Simulation summary

## ordered Ba0.5Sr0.5PbO2 (P4/mmm)
r2SCAN meta-GGA results
formation energy: -1.96 eV per atom

## Cu3Ta (Pm-3m)
HSE06 hybrid DFT results
density of states within about 0.2 eV of the Fermi level: 0.916 states/eV per atom
mean Fermi velocity: 2.971 10⁵ m/s
elastic constant C11: 121.1 GPa
elastic constant C12: 172.2 GPa
elastic constant C44: 58.70 GPa

## GaNi2V (P4/mmm)
DFT (PBEsol) results
bulk modulus: 200 GPa

## PPtRu (F-43m)
DFT (PBEsol) results
elastic Debye temperature: 388.6 K

## Li2NaO4Ta (C2/m)
r2SCAN meta-GGA results
volume: 10.7 Å³ per atom

## Cu4Ni (C2/m)
DFT (PBEsol) results
remark: doubtful: it relaxed to a cell whose proportions differ from the given one's by over 8%
resistivity from phonons at 300 K (in the basal plane): 2.165 μΩ cm
resistivity from phonons at 300 K (along c): 2.218 μΩ cm
electron-phonon coupling constant λ: 0.087
electrons' mean free path at 300 K: 36.19 nm
measured: Cu0.8Ni0.2 (alloy, Fm-3m): resistivity 26 μΩ cm (295 K, as received)

## Ag3Ti2 (C2/m)
SevenNet-l3i5 (machine-learned potential) results
formation energy: 0.01 eV per atom

## HgGa2Se2Te2 (C2)
HSE06 hybrid DFT results
calculated band gap: 1.45 eV

## N2OZr2 (I4/mmm), ε_biax = +0.8% in the (001) plane
HSE06 hybrid DFT results
calculated band gap: 2.58 eV

## Ga2S2Se (I4_1md)
r2SCAN meta-GGA results
shear modulus (Hill average): 22.31 GPa
Young's modulus (Hill average): 54.33 GPa
elastic constant C11: 77.42 GPa
elastic constant C12: 13.61 GPa
elastic constant C13: 14.28 GPa
elastic constant C33: 53.23 GPa

## molybdenum triselenide (MoSe3) (Imma)
HISS results
remark: without LO-TO splitting
highest zone-center phonon frequency: 279 cm⁻¹

## Hg4Br3Cl3I2 (Fmm2)
HSE06+D3(BJ) results
remark: doubtful
hole mass (harmonic mean over directions): 0.835 m_e